Calculations on Ba4HgSnS6 (space group P-3m1) (on the lattice of Pb4HgSnS6) with DFT-PBE yield an average distance from each atom to its closest neighbor of 2.921 angstrom and an avg. NN distance at the Ba site (6 neighbors) of 3.025 angstrom. With PET-OMat-S (machine-learned potential), we obtain for hexagonal Ru3Co5 (space group P-6m2) an elastic stiffness coefficient c44 of 98.97 GPa, a Voigt-Reuss-Hill Poisson ratio ν_VRH of 0.275, a vL (polycrystal) of 6.046 km s⁻¹, a polycrystalline transverse sound velocity of 3.369 km s⁻¹ and a Debye temperature from elastic constants of 484.8 K. Calculations on tetragonal AlTlNi6N2 (space group P4/mmm) (+1.5% biaxial strain parallel to (001)) with DFT-PBEsol yield a unit cell dimension a of 3.839 angstrom, a cell length c of 7.496 angstrom, a density of 9.192 g cm⁻³, an average distance from each atom to its closest neighbor of 2.048 angstrom, a minimum first-shell coordination distance d_min of Al of 2.572 angstrom and a longest Al–X distance (X = first-shell neighbor) of 2.715 angstrom. Calculations on a 2D sheet of SnGeS4 (uniaxially strained in-plane by +2%, normal to a shortest lattice vector) with MS2 yield a theoretical lowest direct band-gap energy E_dir of 1.565 eV.